DFT results

- a-GaZnO (Ga:Zn = 5:1), O atom (bonded to 2 Ga and 1 Zn; 2.69 Å from the defect) at interstitial H (charge +1; as a hydroxyl; nearest metals Ga at 2.4 Å, Ga at 2.5 Å, Ga at 2.9 Å, Ga at 3.0 Å and Ga at 3.0 Å): HSE06 on r2SCAN geometries (remark: such values missed their lab check; a learned potential made the glass) ¹⁷O quadrupole coupling C_Q (eQV_zz/h) 5.63 MHz